DFT results

In2GaAlAs4 [P-42m], neutral native gallium interstitial, 32-atom cell, chemical potentials of the pure elements by GGA-PBEsol (remark: doubtful: it includes the strain energy of another functional's geometry) → formation energy 2.01 eV
YB$_{6}$ [No. 221], neutral missing Y atom (v$_{Y}$), supercell size: 28 atoms, chemical potential limit: Y-rich by r²SCAN → formation energy 3.00 eV
Pt5CdAs [P4/mmm], neutral Pt interstitial, 28-atom cell, from the pure elements by GGA-PBE → formation energy 1.88 eV
Ir, neutral vacancy (v$_{Ir}$), 27 atoms per supercell, pure elements as reference by LAK (remark: doubtful: it includes the strain energy of another functional's geometry) → formation energy 1.41 eV [expt.: Ir (Fm-3m): vacancy formation energy = 1.97 eV]
LiBC5 [Amm2], neutral B-on-C antisite (site 1 of 3), 28-atom cell, from the pure elements by GGA-PBE → formation energy 1.06 eV
fluorite-type NiSi$_{2}$, neutral missing Ni atom (v$_{Ni}$), supercell size: 24 atoms, chemical potential limit: Si-rich by optB88-vdW (remark: doubtful: it includes the strain energy of another functional's geometry) → formation energy 1.07 eV
rock salt BiY [No. 225], neutral H in an interstitial position (H$_{i}$), supercell size: 32 atoms, chemical potential limit: Y-rich by r2SCAN+SOC (remark: doubtful: it includes the strain energy of another functional's geometry) → formation energy 0.73 eV
CuAu-I ordered GaInAs$_{2}$ [No. 115], neutral Ga on the As site (Ga$_{As}$), (001) biaxial strain ε = +1.5%, 32-atom cell, relative to the pure elements by GGA-PBE → formation energy 1.81 eV
Cu$_{2}$H [No. 12], neutral B in an interstitial position (B$_{i}$), supercell size: 36 atoms, chemical potential limit: H-rich by DFT-LDA (remark: doubtful: it includes the strain energy of another functional's geometry) → formation energy 1.73 eV
tetragonal AgO, neutral missing O atom (v$_{O}$), supercell size: 32 atoms, chemical potential limit: Ag-rich by GGA-PBE (remark: doubtful: it includes the strain energy of another functional's geometry) → formation energy 0.54 eV
β-Si$_{3}$N$_{4}$, neutral N self-interstitial (N$_{i}$), supercell size: 28 atoms, chemical potential limit: N-rich by SevenNet-0 (machine-learned potential) → formation energy 4.73 eV
HfZrNi2Al2 [P-62m], neutral Ni vacancy (site 3 of 3), 36-atom cell, from the pure elements by MACE-MPA-0 (machine-learned potential) → formation energy 1.75 eV
TiZrPb$_{2}$O$_{6}$ [No. 99], neutral missing O atom (v$_{O}$) (next to 1 Ti), 30 atoms per supercell, pure elements as reference by MACE-MPA-0 (machine-learned potential) → formation energy 4.62 eV
Ti$_{3}$HfN$_{4}$ [No. 123], neutral missing Ti atom (v$_{Ti}$) (site 1 of 2), 32 atoms per supercell, pure elements as reference by GGA-PBEsol → formation energy 3.28 eV
Ti$_{3}$WO$_{8}$ [No. 65], neutral missing Ti atom (v$_{Ti}$) (site 1 of 2), 24 atoms per supercell, pure elements as reference by r²SCAN → formation energy 5.20 eV
Ga$_{4}$Se$_{3}$S [No. 44], neutral missing Ga atom (v$_{Ga}$) (site 1 of 4), 32 atoms per supercell, pure elements as reference by SevenNet-0+D3(BJ) (machine-learned potential) → formation energy 2.00 eV
P$_{4}$Te$_{3}$ [No. 166], neutral Te on the P site (Te$_{P}$) (3-fold site), supercell size: 28 atoms, chemical potential limit: Te-rich by PBE+D3(BJ) → formation energy 0.42 eV
SnSi$_{5}$C$_{4}$Ge$_{2}$ [No. 1], neutral missing Si atom (v$_{Si}$) (site 2 of 5), 24 atoms per supercell, pure elements as reference by revTPSS (remark: doubtful: it includes the strain energy of another functional's geometry) → formation energy -0.63 eV
NbTiCN [No. 2], neutral missing N atom (v$_{N}$) (next to 2 Nb and 4 Ti), 32 atoms per supercell, pure elements as reference by r²SCAN → formation energy 2.37 eV
MoWTaP$_{3}$ [No. 156], neutral O in an interstitial position (O$_{i}$), 24 atoms per supercell, pure elements as reference by GGA-PBE (remark: doubtful: it includes the strain energy of another functional's geometry) → formation energy 2.13 eV
TiNb$_{2}$HfSi$_{4}$ [No. 160], neutral missing Nb atom (v$_{Nb}$) (site 1 of 2), 32 atoms per supercell, pure elements as reference by PET-MAD-S 1.6 (machine-learned potential) → formation energy 1.82 eV
ZrWN2 [P-6m2], neutral W vacancy, 32-atom cell, from the pure elements by BLYP (remark: doubtful: it includes the strain energy of another functional's geometry) → formation energy -1.95 eV
NbTaAsP [No. 44], neutral missing P atom (v$_{P}$), 36 atoms per supercell, pure elements as reference by MACE-MPA-0 (machine-learned potential) → formation energy 3.84 eV
Nb$_{2}$LiNaO$_{6}$ [No. 146], neutral Nb on the Li site (Nb$_{Li}$), 40 atoms per supercell, pure elements as reference by MACE-MPA-0 (machine-learned potential) → formation energy 1.30 eV